Q: What does r2SCAN+rVV10 give for a near-interface Si dangling bond with three O back-bonds at SiO2/Si-strained Si0.75Ge0.25(110) (4.3 Å into the amorphous SiO2 from interface 2, total charge 0, reaction: Si• + HCl → Si-Cl + H) (remark: one path at one site in one model; an end point may not be fully relaxed; a higher saddle may be missing; not checked against measurements)?
A: The transition-state energy, ETS, with the bare neutral dangling bond and HCl in the gas phase as the energy zero is 0.90 eV.